formula	space group	case	expt.	functional	remark	result
ordered Si0.625Ge0.375	P-43m, cubic	-3% (110) biaxial strain	-	B3LYP	-	calculated smallest direct gap 1.089 eV
Cu	-	-	bulk modulus = 140 GPa (cold-drawn)	DFT-PBEsol	-	bulk modulus 164 GPa
lithium iron niobium oxide (LiFeNbO4)	Imma, orthorhombic	-	-	DFT (LDA)	-	volume 10.7 Å³/atom
InAlBi2	P-4m2	+2.4% biaxial strain in the (001) plane	-	DFT-PBE	-	lattice constant a 4.810 Å; lattice constant c 6.458 Å; density 6.221 g/cm³; mean distance to the nearest neighbour 2.866 Å; shortest distance from Bi to its first shell of neighbours 2.835 Å; longest distance from Bi to its first shell of neighbours 2.962 Å
lead hafnium niobium oxide (Pb2HfNbO6)	P4/mmm, tetragonal	ordered P4/mmm structure with 33% unlike-atom pairs	-	DFT (r2SCAN)	doubtful	energy relative to the Fm-3m order -9.243 meV/atom
ordered Si0.5Ge0.5	Cm, monoclinic	-	-	PET-MAD-S 1.6 (machine-learned potential)	-	volume 21.4 Å³/atom
tantalum tungsten carbide (Ta5W2C7)	R-3m, rhombohedral	+1.5% (0001) biaxial strain	-	DFT (r2SCAN)	-	strain normal to the (0001) plane -1.166 %
Co-Ti-Al compound Co2TiAl4	Cm, monoclinic	uniaxial strain ε = -2.25% along [001]	-	DFT (r2SCAN)	-	volume 13.2 Å³/atom